Calculated properties

Cs3ZnCl5 [I4/mcm], uniaxial [110] strain of -3%; GGA-PBEsol; ⟨ε⊥⟩: 0.782 %
HgCd2S2Se [P3m1], ε_biax = -0.8% in the (0001) plane; LAK; strain-induced change in total energy: 1.097 meV atom⁻¹; avg. in-plane stress (+ = tension): -0.743 GPa
GeBiSbSe4 [I-4m2]; PET-OMat-S (machine-learned potential) (remark: without LO-TO splitting); highest phonon wavenumber at q = 0 (without LO–TO splitting): 143 cm-1
TiNbS4 [P-6m2]; PBE+D3(BJ); DOS within ~0.2 eV of EF: 0.524 states/eV per atom
Nb4TaVC2N4 [Cm], uniaxial [100] strain of +1%; r²SCAN; volume: 10.8 Å3/atom
Co2Pd [Immm]; r²SCAN; DOS within ~0.2 eV of EF: 0.997 states/eV per atom; Fermi-surface average of vF: 3.196 10⁵ m/s; electron spin polarization in an energy window around EF: -75.65 %; highest spin magnetic moment among all atomic sites: 1.977 Bohr magnetons
Pb3HfTi2O9 [Pm]; r²SCAN (remark: doubtful: it includes the strain energy of another functional's geometry); ΔHf: -2.66 eV per atom
Li2Eu3Ni6 [Im-3m]; PBE+U; total magnetic moment per atom: 1.95 Bohr magnetons per atom
Na3F2Cl [Immm], Imm2 ordering; GGA-PBE; computed band gap: 4.82 eV
AlSb [Cmcm]; GGA-PBE (remark: doubtful: it includes the strain energy of another functional's geometry); ΔHf: 0.02 eV per atom [observed: AlSb (F-43m): formation enthalpy -50.2 kJ/mol]
Mo2S3Se, 2D slab; GGA-PBEsol; computed minimum direct energy gap: 1.726 eV
Nb3W2Mo [P3m1], uniaxial [11-20] strain of -0.8%; optB88-vdW; DOS within ~0.2 eV of EF: 0.605 states/eV per atom; strain-induced change in total energy: 0.662 meV atom⁻¹; uniaxial tensile stress (negative in compression): -1.567 GPa
MgZnO2 [Pmc21], uniaxial [100] strain of -1.6%; GGA-PBEsol; distance from oxygen to the furthest atom in its first coordination sphere: 1.985 Å; ⟨ε⊥⟩: 0.581 %
NbO2 [I41/amd], ε_biax = -1.5% in the (001) plane; GGA-PBE; DOS within ~0.2 eV of EF: 0.236 states/eV per atom; strain-induced change in total energy: 12.22 meV atom⁻¹; avg. in-plane stress (+ = tension): -11.09 GPa
CuO, 2D slab; HSE (remark: doubtful: this k-mesh is coarse for a metal); E_vac − EF: 4.92 eV
LiGaO2 [I41/amd]; DFT-LDA; harmonic mean of the directional hole effective masses: 1.345 m_0
SiC [Cm]; PET-OMat-S (machine-learned potential); ΔHf: 0.45 eV per atom [observed: SiC (phase not stated): formation enthalpy -65.3 kJ/mol (298 K)]
beta-HGaO2; r²SCAN (remark: doubtful); harmonic mean of the directional hole effective masses: 1.182 m_0
cubic InN, (001) plane strained biaxially by -3%, remaining dimensions unchanged; PET-OMat-S (machine-learned potential); minimum optical phonon frequency ω_min at the Γ point (imaginary modes negative): 472.2 cm-1
NaNdZr2O6 [Fm-3m], at 20 GPa; GGA-PBE; cell parameter a: 7.994 Å; mass density: 5.795 g/cm3; average nearest-neighbor distance: 2.164 Å; shortest Nd nearest-neighbour distance: 2.826 Å; distance from neodymium to the furthest atom in its first coordination sphere: 2.826 Å; ΔV/V: -9.859 %
ZrPCl [P3m1]; PBE+D3(BJ); arithmetic mean of the Voigt and Reuss shear moduli: 21.51 GPa; VRH-averaged elastic modulus E: 52.83 GPa; C11: 105.4 GPa; C12: 22.19 GPa; C13: 8.53 GPa
Al2AsSb [R3m], -2% uniaxial strain along [11-20]; r²SCAN; volume: 25.8 Å3/atom
Li2BiVO6 [P4/m]; MACE-MPA-0 (machine-learned potential); arithmetic mean of the Voigt and Reuss shear moduli: 58.10 GPa; VRH-averaged elastic modulus E: 149.7 GPa; C11: 177.9 GPa; C12: 117.5 GPa; C13: 47.22 GPa; C33: 281.0 GPa
Pb2TiRuO6 [P4/mmm]; rVV10 (remark: doubtful); highest spin magnetic moment among all atomic sites: 0.526 Bohr magnetons